Cd₃Hg₂S₅ [R3m]
functional: PBEsol+D3
volume: 24 Å³ per atom